Simulation summary

Formula & Case & Functional & Zero-point correction to the reaction energy (from the separated reactants to the product) [eV] \\
\hline
Si(100)-(2×1):H with one H on each dimer atom & etch step H(g) → H (on the site's own Si), with the surface's Ge-Si parted (the first reaction of H• near the Si-Si back bond of (*Ge)(*Si)(*SiH)SiH; Ge in place of one of the site's Si neighbours), 1.18 nm² cell & r²SCAN+rVV10 & 0.20 \\